Formula, Symmetry, System, Theory, Result
MoWGe₂Si₂, "Cm, monoclinic", +1.2% (010) biaxial strain, r2SCAN, mean density of states in a window of roughly ±0.2 eV centred on E_F 0.113 states/eV per atom; strain energy per atom 5.674 meV atom⁻¹; ⟨σ_∥⟩ (tension positive) 5.312 GPa
NbTa, "Pm-3m, cubic", -, AM05, mean density of states in a window of roughly ±0.2 eV centred on E_F 1.401 states/eV per atom; average Fermi velocity 5.720 10⁵ m/s
SnCu₂Au, "P-6m2, hexagonal", -, WC, mean density of states in a window of roughly ±0.2 eV centred on E_F 0.414 states/eV per atom; average Fermi velocity 9.579 10⁵ m/s
InGaSb2N4, R3m, -, r2SCAN+rVV10, mean density of states in a window of roughly ±0.2 eV centred on E_F 0.164 states/eV per atom
MoTiN₂, "P6₃/mmc, hexagonal", +2% (0001) biaxial strain, LDA, mean density of states in a window of roughly ±0.2 eV centred on E_F 0.459 states/eV per atom; strain energy per atom 16.15 meV atom⁻¹; ⟨σ_∥⟩ (tension positive) 13.17 GPa
EuGe2-type BaSi₂, -, -, PBE+D3(BJ), mean density of states in a window of roughly ±0.2 eV centred on E_F 0.285 states/eV per atom; average Fermi velocity 5.878 10⁵ m/s
alpha-NiS, "P6₃/mmc, hexagonal", -, LDA, mean density of states in a window of roughly ±0.2 eV centred on E_F 0.664 states/eV per atom; average Fermi velocity 3.335 10⁵ m/s
PtVTe₄, "P2/m, monoclinic", -, LDA, mean density of states in a window of roughly ±0.2 eV centred on E_F 0.658 states/eV per atom; spin polarization P close to the Fermi level 53.83 %; largest local magnetic moment (spin contribution) 1.617 Bohr magnetons
Pt₃Ru₅, "Pmm2, orthorhombic", +2% axial strain along [100] at fixed cross-section, PBE, mean density of states in a window of roughly ±0.2 eV centred on E_F 1.215 states/eV per atom; strain energy per atom 7.590 meV atom⁻¹; longitudinal stress in uniaxial tension (+) or compression (−) 8.017 GPa
MoW₄N₅, "P-6m2, hexagonal", -2% (0001) biaxial strain, PBEsol, mean density of states in a window of roughly ±0.2 eV centred on E_F 0.484 states/eV per atom; strain energy per atom 19.32 meV atom⁻¹; ⟨σ_∥⟩ (tension positive) -15.98 GPa
Ba2RuTaO6, Fm-3m, +1% uniaxial strain along [001], PBEsol, mean density of states in a window of roughly ±0.2 eV centred on E_F 0.353 states/eV per atom; spin polarization P close to the Fermi level -75.27 %; largest local magnetic moment (spin contribution) 0.735 Bohr magnetons; strain energy per atom 1.022 meV atom⁻¹; longitudinal stress in uniaxial tension (+) or compression (−) 2.838 GPa
Zn₂SrGe₂, "I4/mmm, tetragonal", -, WC, mean density of states in a window of roughly ±0.2 eV centred on E_F 0.232 states/eV per atom